Calculated properties

- the aqueous cleavage of the Si-N bond of SiF3-N(SiH3)2 (a cluster model of silicon nitride) by OH⁻, 1 further explicit water, etchant at 1 mol/L, associative path: DLPNO-CCSD(T)/CBS//B3LYP-D4 plus ωB97M-V/SMD solvation (remark: this method missed its lab check; no saddle was found, so a constrained structure stands in for it; with so few waters the separated reactants lie too high, so the etchant seems too reactive) ΔG_TS1 referenced to the separate reactants (Si–O bond making and H transfer, T = 25 °C) 32.2 kJ mol⁻¹
- the aqueous cleavage of the Ge-Ge bond of GeH2(OH)-GeH3 (a cluster model of germanium) by F⁻ with NH4⁺, 3 further explicit waters, etchant at 1 mol/L, its parts already together, associative path: r²SCAN-D4/SMD//B3LYP-D4 (remark: this method missed its lab check; no saddle was found, so a constrained structure stands in for it) relative Gibbs energy of TS1 (Ge-F formation, 25 °C, separated reactants taken as zero) 46.7 kJ mol⁻¹
- aqueous Si-Sn scission with F⁻ as the etching species (SiH2(OH)-SnH3 cluster for SiGeSn), explicit solvation by 3 further H2O, 1 mol dm⁻³ etchant, by an associative mechanism: ωB97M-V/C-PCM//B3LYP-D4 (remark: this method missed its lab check; no saddle was found, so a constrained structure stands in for it) relative Gibbs energy of TS1 (Si-F formation, 25 °C, separated reactants taken as zero) 28.9 kJ mol⁻¹
- cleavage by HF in water of the Si-O bond linking SiH(CH3)2 and OSiH3 in a cluster model of a silylated oxide or low-k film, explicit solvation by 3 further H2O, 1 mol dm⁻³ etchant, by an associative mechanism: DLPNO-CCSD(T)/CBS//B3LYP-D4 plus ωB97M-V/SMD solvation (remark: this method missed its lab check; in ωB97M-V/SMD it lies below a neighboring minimum, so is no barrier from that side) first transition-state Gibbs energy referenced to infinitely separated reactants (silicon–fluorine bond formation and 2 hydrogen transfers, 25 °C) 94.7 kJ mol⁻¹
- H3O⁺-mediated hydrolytic cleavage of the Si-O linkage in SiH(CH3)2-OSiH3, a cluster model for a silylated oxide or low-k dielectric film, in water, explicit solvation by 3 further H2O, 1 mol dm⁻³ etchant, by an associative mechanism: LC-ωPBE-D3(BJ)/SMD//B3LYP-D4 (remark: this method missed its lab check; in ωB97M-V/SMD it lies below a neighboring minimum, so is no barrier from that side; probably too high, as the hydronium must stay beside the bond) first transition-state Gibbs energy referenced to infinitely separated reactants (silicon–oxygen bond formation and 2 hydrogen transfers, 25 °C) 83.7 kJ mol⁻¹, Gibbs free energy of TS2 (Si–O bond cleavage) relative to the separated reactants at 25 °C 70.2 kJ mol⁻¹
- aqueous H2O2 oxidation of Si(OH)F2-CH2SiH3 at its Si-C bond (cluster model of SiC or SiCO), with 3 extra water molecules treated explicitly, 1 mol L⁻¹ etchant, oxidation via a multistep mechanism: ωB97M-V/C-PCM//B3LYP-D4 (remark: this method missed its lab check; in ωB97M-V/SMD it lies below a neighboring minimum, so is no barrier from that side) ΔG_TS1 referenced to the separate reactants (Si–O bond making and H transfer, T = 25 °C) 58.3 kJ mol⁻¹
- the aqueous cleavage of the Si-Cl bond of Si(SiH3)3-Cl (a cluster model of silicon after a halogen's etch) by HF, 6 further explicit waters, etchant at 1 mol/L, associative path: PBE0-D3(BJ)/SMD//B3LYP-D4 (remark: this method missed its lab check; no saddle was found, so a constrained structure stands in for it) relative Gibbs energy of TS1 (Si-F formation, 25 °C, separated reactants taken as zero) 33.0 kJ mol⁻¹, Gibbs free energy of TS2 (Si–Cl bond cleavage) relative to the separated reactants at 25 °C 11.5 kJ mol⁻¹
- the aqueous cleavage of the Si-O bond of SiF3-OSiH3 (a cluster model of SiO2) by acid hydrolysis with H3O⁺, 2 further explicit waters, etchant at 1 mol/L, associative path: r²SCAN-D4/SMD//B3LYP-D4 (remark: this method missed its lab check; the vibrations don't confirm a saddle; probably too high, as the hydronium must stay beside the bond) relative Gibbs energy of TS1 (Si-O formation, 25 °C, separated reactants taken as zero) 61.5 kJ mol⁻¹
- Si–C bond cleavage in the low-k organosilicate cluster model Si(OH)F2–CH3 by two HF molecules in aqueous solution, 1 M pre-complexed etchant, +3 explicit H2O, associative route: DLPNO-CCSD(T)/CBS//B3LYP-D4 plus ωB97M-V/SMD solvation (remark: this method missed its lab check; a structure keeps a stray imaginary mode) Gibbs energy of the first transition state relative to the separated reactants (2 Si-F bonds form and 3 H transfers, 25 °C) 145.4 kJ/mol
- the aqueous cleavage of the Si-Si bond of SiF3-SiH2F (a cluster model of silicon) by F⁻, 3 further explicit waters, etchant at 1 mol/L, associative path: r²SCAN-D4/SMD//B3LYP-D4 (remark: this method missed its lab check; no saddle was found, so a constrained structure stands in for it) relative Gibbs energy of TS1 (Si-F formation, 25 °C, separated reactants taken as zero) 26.7 kJ mol⁻¹, relative free energy of TS3 with respect to the isolated reactants (Si-Si bond scission, at 25 °C) 35.0 kJ mol⁻¹
- Si-Si bond cleavage by aqueous HF in the SiF3-Si(SiH3)(GeH3)2 cluster model of SiGe, explicit solvation by 3 further H2O, 1 mol dm⁻³ etchant, by an associative mechanism: LC-ωPBE-D3(BJ)/SMD//B3LYP-D4 (remark: this method missed its lab check; in ωB97M-V/SMD it lies below a neighboring minimum, so is no barrier from that side) ΔG_TS1 referenced to the separate reactants (Si–F bond making and H transfer, T = 25 °C) 29.4 kJ mol⁻¹
- the aqueous cleavage of the Si-Si bond of Si(SiH3)2F-SiH3 (a cluster model of silicon) by HF with H3O⁺, 3 further explicit waters, etchant at 1 mol/L, its parts already together, associative path: r²SCAN-D4/SMD//B3LYP-D4 (remark: this method missed its lab check; in ωB97M-V/SMD it lies below a neighboring minimum, so is no barrier from that side) first transition-state Gibbs energy referenced to infinitely separated reactants (silicon–fluorine bond formation and 2 hydrogen transfers, 25 °C) 58.6 kJ mol⁻¹